DFT results

DFT (r2SCAN) predicts that orthorhombic Ag₄BrF₃ (space group No. 65) has an absorptive part of the interband relative permittivity at 0.5 eV of 0.22, an absorptive part of the interband relative permittivity at 0.75 eV of 0.17, an absorptive part of the interband relative permittivity at 1 eV of 0.14, an absorptive part of the interband relative permittivity at 1.25 eV of 0.13, an absorptive part of the interband relative permittivity at 1.5 eV of 0.13 and an absorptive part of the interband relative permittivity at 2 eV of 0.29.

r²SCAN+U predicts that Rb2CoNpO6 (space group I4/mmm) has an atomic volume of 15.6 Å³ per atom.